Simulation summary

Zr2Ti2CrN5 [I4mm], neutral Ti vacancy (site 1 of 2), 50-atom cell / HSE06 (remark: not the ground state; doubtful) / total spin magnetic moment of the cell 13.38 Bohr magnetons
ordered AlP0.625Sb0.375 [Amm2], neutral v_P center (site 1 of 4), 32-atom simulation cell / mTASK / total spin magnetic moment of the cell 0.998 Bohr magnetons / maximum local spin moment 0.122 Bohr magnetons
BaIn2Te4 [Cccm], Sb_Te center (site 1 of 2), on 1 of 16 sublattice sites / PBEsol / total spin magnetic moment of the cell 1 Bohr magnetons / maximum local spin moment 0.345 Bohr magnetons
Ba3Y4O9 [R3], Pb_Y center (site 2 of 4), on 1 of 8 sublattice sites / HSE06 (remark: doubtful) / total spin magnetic moment of the cell 1 Bohr magnetons
PtN2O2 [R-3m], Ag_Pt center, on 1 of 7 sublattice sites / optB88-vdW (remark: doubtful: the moment doesn't fit the electron count, so bands are partly filled on this k-mesh) / total spin magnetic moment of the cell 2.317 Bohr magnetons / maximum local spin moment 0.511 Bohr magnetons
Cs2K2ZnSb2 [R-3m], Ge_Sb center, on 1 of 8 sublattice sites / r2SCAN / total spin magnetic moment of the cell 1 Bohr magnetons / maximum local spin moment 0.222 Bohr magnetons
stannite Cu2CdSnS4 [I-42m], Pd substituting for Cu, 1 in 8 / r2SCAN (remark: doubtful) / total spin magnetic moment of the cell 0.407 Bohr magnetons / maximum local spin moment 0.183 Bohr magnetons
NaIBr3 [P-1], S_Br center (3-fold site), on 1 of 18 sublattice sites / LDA / total spin magnetic moment of the cell 1.001 Bohr magnetons / maximum local spin moment 0.306 Bohr magnetons
ordered Ba0.25Sr0.5Ca0.25Se [P2/m], Sb_Se center (next to 2 Ba, 1 Ca and 3 Sr), on 1 of 16 sublattice sites / r²SCAN+D3(BJ)-ATM / total spin magnetic moment of the cell 1 Bohr magnetons / maximum local spin moment 0.516 Bohr magnetons
ordered In0.75Al0.25As0.5Sb0.5 [Pmm2], neutral In_Sb center (next to 4 In), 32-atom simulation cell / r2SCAN (remark: doubtful: the moment doesn't fit the electron count, so bands are partly filled on this k-mesh) / total spin magnetic moment of the cell 0.565 Bohr magnetons / maximum local spin moment 0.066 Bohr magnetons
CsMgH3 [R-3m], Na_Mg center (site 1 of 2), 16.7% Na-doped / r2SCAN / total spin magnetic moment of the cell 1 Bohr magnetons / maximum local spin moment 0.052 Bohr magnetons
K3MnH5 [I4/mcm], neutral Mn_i center, 36-atom simulation cell / AM05 (remark: not the ground state) / total spin magnetic moment of the cell 21 Bohr magnetons / maximum local spin moment 4.077 Bohr magnetons